(111)-oriented monoclinic GdCu₂O₄ surface [C2/c], O-terminated, with O and GdO beneath, from the bulk band edges / r2SCAN / electron affinity 4.83 eV
(100)-oriented monoclinic Cs₄PbO₃ surface [P2₁], Cs-terminated, with Cs and O beneath, from the bulk band edges / HSE06 / electron affinity -0.72 eV
(101)-oriented tetragonal MnAlSi surface [I4mm], Si-terminated, with Mn beneath, from the bulk band edges / HSE06 / electron affinity 3.25 eV
(001)-oriented monoclinic Ge(TeO₃)₂ surface [P2₁/c], O-terminated, with Te beneath, from the bulk band edges / HSE06 / electron affinity 2.79 eV
(112̄0)-oriented hexagonal potassium germanium fluoride surface [P6₃mc], terminated by 2 F, with K₂GeF₂ beneath, from the bulk band edges / HSE06 / electron affinity 1.68 eV
(111)-oriented monoclinic Y₂TiVO₆ surface [P2₁/c], terminated by 3 O, with O beneath, from the bulk band edges / HSE06 / electron affinity 2.66 eV
ScInW2O8 [P-3m1], (0001) surface, ending in half a plane of In over O, from the bulk band edges / HSE06 / electron affinity 3.29 eV
(101̄4)-oriented rhombohedral NaNdSe₂ surface [R3̄m], NaNdSe₂-terminated, with NaNdSe₂ beneath, from the bulk band edges / r2SCAN+rVV10 (remark: 4f levels left out) / electron affinity 3.18 eV
(101̄0)-oriented hexagonal barium aluminum oxide surface [P6₃], Ba₄O₄-terminated, with O beneath, from the bulk band edges / HSE06 / electron affinity 0.03 eV
Sr2CoSi2O7 [P-421m], (110) surface, ending in Sr over 2 O, from the bulk band edges / HSE06 / electron affinity 0.23 eV
SrMn2(PO4)2 [P-1], (100) surface, ending in Sr over Mn, from the bulk band edges / HSE06 / electron affinity 1.15 eV
(0001)-oriented hexagonal Na₂MgSn surface [P6₃/mmc], Na-terminated, with MgSn beneath, from the bulk band edges / HSE06 / electron affinity 2.14 eV